Within r2SCAN, tetragonal AlInP2 (No. 115) (+2% uniaxial strain parallel to [001]) is found to have a theoretical Eg of 1.83 eV. When Al0.5In0.5P (alloy, F-43m) is measured, the smallest direct gap is 2.61 eV (film, 6e+17 carriers per cm³, p-type cladding layer in laser structure, photoreflectance). Within r2SCAN, Nb2CN (P4/nmm) (-2.4% uniaxial strain along [001], other dimensions held) (remark: doubtful) is found to have an E_strained − E_unstrained of 14.58 meV per atom. Within PBE, orthorhombic Ti2LaKO6 (No. 25) (fixed KLaZr2O6 cell) is found to have a hole effective mass (harmonic mean over directions) of 1.735 m_0. In5P3AsSb (R3m) was studied in GFN1-xTB (tight binding) (remark: without LO-TO splitting), where its highest-frequency Γ mode without LO–TO splitting equals 341 cm^-1. Within PET-OMat-S (machine-learned potential), Pb2SnSSe2 (Immm) (+1.5% uniaxial strain along [100]) is found to have a mean atomic volume of 28.5 Å³ per atom. Within PBE, hexagonal Co2CO (No. 187) (fixed Cr2CO cell) is found to have a N(E) within ~0.2 eV of EF of 0.939 states/eV per atom, a mean magnitude of the group velocity on the Fermi surface of 1.783 10⁵ m/s, a spin polarization P close to the Fermi level of -83.99 % and a highest spin magnetic moment among all atomic sites of 0.997 μB. Within PBE, monoclinic Ni3PtGe2Si2 (No. 6) is found to have a N(E) within ~0.2 eV of EF of 0.310 states/eV per atom. Within PBE, monoclinic CdMg3Ge4O8 (No. 6) is found to have a length of lattice vector a of 8.193 Å, a unit cell dimension b of 3.225 Å, a lattice constant c of 9.321 Å, a ρ of 4.144 g cm⁻³, a mean NN distance of 1.933 Å and a conventional unit-cell parameter β of 100.8 °. Within PBE+D3(BJ), trigonal GeSSe (No. 156) is found to have a N(E) within ~0.2 eV of EF of 0.209 states/eV per atom, a VRH shear modulus G of 20.33 GPa, a VRH-averaged elastic modulus E of 51.91 GPa, a C11 of 120.5 GPa, a C12 of 54.28 GPa and a C13 of 13.23 GPa. Within r2SCAN, trigonal CdCrSTe (No. 156) is found to have a magnetization M of 0.96 μB per atom. rhombohedral BiAu5 (No. 155) (-0.8% uniaxial strain parallel to [1-100]) was studied in PBE, where its theoretical Eg equals 0.00 eV. Within PBE, tetragonal Sn2CGe (No. 115) is found to have a mean atomic volume of 22.9 Å³ per atom. Within PBEsol, AgZn2GaO4 (P2/m) is found to have a minimum first-shell distance around Ga of 1.981 Å and a maximum first-shell bond length around gallium of 2.041 Å. Within r²SCAN+D3(BJ), trigonal MoWTaS6 (No. 156) (biaxially strained by +1.5% in the (0001) plane) is found to have a strain perpendicular to the (0001) plane of -0.630 %. orthorhombic calcium chloride (No. 58) was studied in PBE, where its static dielectric constant ε0 equals 7.2. In the lab, it shows a static permittivity of 10.5 (deformed rutile). Within PBE, monoclinic Bi4YLaLi6 (No. 10) is found to have a length of lattice vector a of 7.448 Å, a unit cell dimension b of 4.706 Å, a lattice constant c of 8.122 Å, a ρ of 6.449 g cm⁻³, a mean NN distance of 2.900 Å and a conventional unit-cell parameter β of 90.17 °.